{"compound": "tetragonal P42/nmc Hf0.5Zr0.5O2 with Tb substituting 18.8% of the cation sites and charge-compensating vacancies on 4.69% of the O sites", "system": "stress-free, one quasi-random Hf13Zr13Tb6O61 cell", "method": "r2SCAN meta-GGA", "remark": "not checked against measurements; the tetragonal cell is distorted, and is tetragonal only on average; nearer to cubic than to tetragonal", "shortest pseudocubic lattice parameter [Å]": 5.149, "pseudocubic lattice parameter bpc, with apc ≤ bpc ≤ cpc [Å]": 5.160, "longest edge of the pseudocubic cell [Å]": 5.161}
{"compound": "β-silicon carbide", "system": "carbon-on-silicon antisite defect neighboring substitutional aluminum on the silicon site (C_Si–Al_Si), in its lowest form at each charge", "method": "HSE06 hybrid DFT", "remark": "not checked against measurements", "defect relaxation volume in charge state -1 at EF = E_VBM [Å^3]": -6.2, "V_rel (q = -1, EF = CBM) [Å^3]": -5.8, "lowest (most negative or least positive) strain derivative of the formation energy among defect orientations, (001) biaxial tension, charge state -1, Fermi level at the valence band maximum [meV/%]": 104, "upper bound over defect orientations of the formation energy change per unit tensile biaxial strain in the (001) plane, charge -1, Fermi level at VBM [meV/%]": 128, "minimum ∂E_form/∂ε over orientations, uniaxial tension along [110] with lateral relaxation, charge state -1, Fermi level at Ev [meV/%]": 48, "strain coefficient of the formation energy (tension positive) for uniaxial loading along [110] with free lateral relaxation, most positive over orientations, charge -1, Fermi level at EV [meV/%]": 69}
{"compound": "transition state of the gas-phase oxidative addition RhCp(CO) + H2S → RhHCp(SH)(CO)", "system": "singlet path", "method": "ωB97X-D3(BJ)", "imag. freq. (abs. value) [cm^-1]": 611, "sum of Hirshfeld atomic charges Σq over the fragment from reactant 1 [e]": -0.10}
{"compound": "SiH2I2 adsorbate on RuSi(110) in the CsCl structure, terminated by both Ru and Si, carrying 7.2 preadsorbed Cl per nm²", "system": "0.97 nm² cell", "method": "optB88-vdW//rev-vdW-DF2", "remark": "the same calculation in rev-vdW-DF2 missed its lab check on clean surfaces; the layer rearranges into a higher form than its reference, and a lower one may exist; an adsorbed state may be short-lived; it may split as it lands; it binds differently on the clean surface", "ΔE_ads relative to the clean surface (positive = weaker adsorption) [eV]": 0.91}
{"compound": "amorphous In-Ga oxide (In:Ga = 1:1)", "system": "O atom (bonded to 1 In and 2 Ga; 3.16 Å from the defect) at interstitial H (charge +1; as a hydroxyl; nearest metals In at 2.4 Å, Ga at 2.4 Å, Ga at 2.5 Å, In at 2.6 Å and In at 3.8 Å)", "method": "r2SCAN meta-GGA", "remark": "such values missed their lab check; a learned potential made the glass", "C_Q (e²qQ/h) of ¹⁷O [MHz]": 3.77, "η (EFG)": 0.70}
{"compound": "aqueous reaction with reactants SiF3(NHBH2) and HF and products BH2(NH2) and SiF4", "system": "undissociated molecules at 1 mol/L in pure water, no explicit solvent", "method": "PBE0-D3(BJ)/SMD//B3LYP-D4", "remark": "checked against only a few measurements; the continuum hydrates HF too weakly", "Gibbs free energy of reaction at 25 °C [kJ mol⁻¹]": -64.9}
{"compound": "α-cristobalite SiO2(101) with 4.9 single silanols per nm²", "system": "band of the Si-O stretch of OH bonded to Hf and Si (one mode per cell) at the reacting site before the step O-HfCl3* + NH3 → O-HfCl2(NH2)* + HCl (earlier: HfCl4 binds at O-H and loses Cl as HCl), 1.6 nm² cell", "method": "DFT (PBEsol)", "remark": "not checked against measurements; less sure, as it couples to atoms that were held", "IR band intensity per simulation cell (electric field along the surface normal) [km/mol]": 40}
{"compound": "Ir(111), with a quarter layer of O in fcc hollows (2×2)", "system": "N atom (bonded to 2 C and Ta; N-C 1.45 to 1.46 Å, N-Ta 2.04 Å; one of 2 alike) of intact adsorbed Ta(NMe2)5, coverage 0.98 per nm²", "method": "r2SCAN ΔSCF on r2SCAN+rVV10 geometries", "remark": "not checked against measurements; at best metastable, as a reacted form is lower", "initial-state part of the N 1s shift (relative to N bonded to 2 C and Ta in gaseous Ta(NMe2)5, which has several such atoms, after adding the adsorbate-free surface's work function) [eV]": 2.10}